[r2SCAN+rVV10] (001)-oriented Nb5Te2 surface (I4/mmm, #139): vacuum work function = 4.0 eV
[r2SCAN] (061)-oriented Hf2Cu2Ga3 surface (Cmcm, #63): vacuum work function = 4.3 eV
[r2SCAN] (010)-oriented TiIrO4 surface (Cmmm, #65): vacuum work function = 6.0 eV
[r2SCAN] (100)-oriented KPd2 surface (Fd-3m, #227): vacuum work function = 3.2 eV